{"formula": "reaction [WO₂(C₂H₄NO₂)(OH)(H₂O)] + C₂H₅NO₂ ⇌ [WO₂(C₂H₄NO₂)(C₂H₅NO₂)(OH)] + H₂O in aqueous solution", "case": "ligand, in any protonation state: glycinate", "xc": "ωB97M-V/SMD//B3LYP-D4 with no outer waters", "remark": "not checked against measurements, and ωB97M-V/SMD's mean absolute error on binding constants is 8.1 log units", "log10 of the equilibrium constant at 25 °C": 2.9, "standard Gibbs energy of reaction at 25 °C [kJ/mol]": -16.6}
{"formula": "otherwise H-covered Si(001)-2×1", "case": "band of the wag of SiH2 bonded to Ge and Si (one mode per cell) at the reacting site after the step Si2H6(g) → Si2H5* + H* (at the two atoms of one dimer (bare Si and bare Ge)), 2.4 nm² cell", "xc": "rev-vdW-DF2", "remark": "the product may have lower forms", "harmonic wavenumber [cm-1]": 668}
{"formula": "amorphous mixed oxide of indium, gallium and zinc in the atomic proportions 4:1:1", "case": "O atom (neighbours In at 2.10 Å (which has 5 O), In at 2.20 Å (6 O), In at 2.24 Å (6 O), In at 2.25 Å (6 O); 2.66 Å from the defect) at interstitial H (charge -1; as H on metal; nearest metals Zn at 1.7 Å, In at 2.3 Å, In at 2.4 Å, In at 2.5 Å and In at 3.0 Å)", "xc": "LAK ΔSCF on r2SCAN geometries", "remark": "not checked against measurements; a learned potential made the glass; usually not the lowest form at this charge; includes a lasting rearrangement of the glass; without the cell's charged background, about 0.2 eV higher per unit of positive charge", "core-level O 1s binding-energy shift (relative to its element's mean in the defect-free film) [eV]": 0.17}
{"formula": "aqueous cleavage of the Si-O bond of Si(OCH3)2(CH=CH2)-OCH3 by OH⁻", "case": "3 further explicit waters, etchant at 1 mol/L, associative path", "xc": "PBE0-D3(BJ)/SMD//B3LYP-D4", "remark": "this method missed its lab check", "Gibbs energy barrier at 25 °C (largest rise from the reactants or any minimum reached first) [kJ/mol]": 75.6, "log10 of the Eyring rate per bond in s⁻¹ (25 °C, 1 mol/L of etchant)": -0.5}
{"formula": "a free-standing (11-20) film of 6 cation layers cut from α (corundum, R-3c) Al2O3", "case": "indexed on a 4.8 × 4.8 × 13.0 Å cell, with 2 HF taken up on each face per 36 Å² cell", "xc": "r2SCAN+rVV10", "remark": "not checked against measurements", "mean bond length of O bound to 4 cations (at the surface) [Å]": 1.92, "mean Bader charge of O bound to 4 cations (at the surface) [e]": -1.67, "mean bond length of OH bound to 2 cations (at the surface) [Å]": 1.82, "mean Bader charge of OH bound to 2 cations (at the surface) [e]": -0.83, "mean bond length of OH bound to 3 cations (at the surface) [Å]": 1.97, "mean Bader charge of OH bound to 3 cations (at the surface) [e]": -0.84}
{"formula": "pair of neutral Ag and Pt atoms in vacuum", "case": "lowest electronic state found, relative to the separate atoms", "xc": "scalar-relativistic ωB97M-V", "remark": "not checked against measurements; lacks spin-orbit coupling, which matters here", "interaction energy (1.8 Å apart) [eV]": 6.491, "interaction energy (2 Å apart) [eV]": 1.093, "interaction energy (2.2 Å apart) [eV]": -1.123, "interaction energy (2.4 Å apart) [eV]": -1.927}
{"formula": "hydrogen interstitial in low-density a-InGaZnO₄ with a density of 5.24 g cm⁻³", "case": "168-atom sample no. 2", "xc": "HSE06 hybrid DFT", "remark": "a learned potential made the glass; the activation energy is too high, to judge by measurements", "long-range migration barrier from the deepest site (charge +1) [eV]": 1.14}
{"formula": "near-interface oxygen vacancy in a-ZrO₂/a-Al₂O₃", "case": "0.1 Å into the amorphous Al2O3 from interface 1, total charge +1, reaction: H in the O vacancy → the vacancy + H on a nearby anion", "xc": "r2SCAN meta-GGA", "remark": "one path at one site in one model; not checked against measurements", "forward barrier [eV]": 2.24, "reverse barrier [eV]": 0.06, "reaction energy (final less initial state) [eV]": 2.18}
{"formula": "indium(III) antimonide (InSb)", "sg": "F-43m", "case": "anti-phase boundary on the (110) plane, after sliding sideways from the ideal structure, under 3% compressive strain along the plane's normal, counting the work against that constant stress", "xc": "r2SCAN meta-GGA", "expansion normal to the fault [Å]": 0.026}
{"formula": "gas-phase dissociative electron attachment e⁻ + GeH3(OiPr) → GeH3⁻ + OiPr", "xc": "B2GP-PLYP-D3(BJ)//ωB97X-D3(BJ)", "remark": "not checked against measurements", "thermochemical threshold energy at 0 K [eV]": 2.30}
{"formula": "CaF2", "sg": "Fm-3m", "case": "Sc on Ca's site, with the pure elements as reservoirs", "xc": "rev-vdW-DF2 with HSE06 band edges", "remark": "not checked against measurements", "formation energy with Fermi level in mid gap [eV]": -0.50, "most stable charge with Fermi level in mid gap [e]": 1}
{"formula": "the reaction Ti(N(CH3)2)* → Ti* + N(CH3)2* on Al-terminated Al3Ti(110)", "xc": "rev-vdW-DF2", "remark": "this method missed its lab check; the program warned about an electronic state", "activation barrier from the adsorbed reactant [eV]": 0.87}
{"formula": "gaseous Zr(CH2tBu)Cl3", "case": "name: trichloro(neopentyl)zirconium", "xc": "binary-encounter-Bethe (BEB) theory on Hartree-Fock orbitals with an ωB97M-V threshold", "remark": "not checked against measurements; Hartree-Fock's electronic state may differ from DFT's", "total electron-impact ionization cross section at 10 eV [Å²]": 0.0530, "total electron-impact ionization cross section at 12 eV [Å²]": 0.335, "total electron-impact ionization cross section at 15 eV [Å²]": 2.31, "total electron-impact ionization cross section at 20 eV [Å²]": 8.32, "total electron-impact ionization cross section at 30 eV [Å²]": 16.7, "total electron-impact ionization cross section at 50 eV [Å²]": 23.8}
{"formula": "amorphous WO3 with 4.1 OH per nm² (a model of tungsten's native oxide)", "case": "reaction BuPO3H2 → O2P(OH)Bu* + H* (by O-H scission; BuPO3H2 = butylphosphonic acid), 1.46 nm² cell, gas at 10 Pa", "xc": "transition-state theory on optB88-vdW//r2SCAN+rVV10", "remark": "r2SCAN+rVV10 missed its lab check on sticking probabilities; a lower path may exist; one patch of a glass that a learned potential made; with estimated vibrations", "log10 of the rate constant of the reaction from the adsorbed state in s⁻¹ (250 °C)": 7.4}
{"formula": "indium(III) phosphide (InP)", "sg": "F-43m", "case": "interstitial H at the (110) antiphase boundary, after sliding sideways from the ideal structure, charge +1", "xc": "PBEsol on r2SCAN geometries", "remark": "not checked against measurements", "segregation energy (on the lowest site in the fault, negative if bound) [eV]": -0.341}
{"formula": "HF₂⁻-mediated Si–O cleavage of Si(OH)₃-OGe(OH)₃, a cluster model of oxidized SiGe, in aqueous solution", "case": "3 further explicit waters, etchant at 1 mol/L, associative path", "xc": "PBE0-D3(BJ)/SMD//B3LYP-D4", "remark": "this method missed its lab check", "Gibbs energy of the reactant complex relative to the separated reactants (25 °C) [kJ/mol]": -4.8, "Gibbs energy of the first transition state relative to the separated reactants (Si-F forms and H transfer, 25 °C) [kJ/mol]": 43.3, "Gibbs energy of the first intermediate relative to the separated reactants (adduct, 25 °C) [kJ/mol]": 18.5, "Gibbs energy of the second transition state relative to the separated reactants (H transfer, 25 °C) [kJ/mol]": 29.8, "Gibbs energy of the second intermediate relative to the separated reactants (adduct, 25 °C) [kJ/mol]": 30.5, "Gibbs energy of the third transition state relative to the separated reactants (Si-O breaks, 25 °C) [kJ/mol]": 33.7}